DFT results

When a surface Zr atom (bonded to 5 O, and to F of the adsorbate; 1.0 Å below the adsorbate-free surface's top heavy atom) beside the adsorbed product of the step WF5* → WF4* + F* (earlier: WF6 dissociates at its bond to F) on clean monoclinic ZrO₂(1̄11) slab (coverage 0.75 per nm²) is calculated with r2SCAN ΔSCF on r2SCAN+rVV10 geometries (remark: its lab check passed, but had no case like this; the product may have lower forms; less sure for a transition metal in a compound), the Zr 3d5/2 relative binding energy (substrate line set to zero) is 0.46 eV, the initial-state component of the Zr 3d5/2 binding energy shift with respect to the substrate line is 0.33 eV and the Zr 3d5/2 final-state shift vs. the substrate line is 0.13 eV.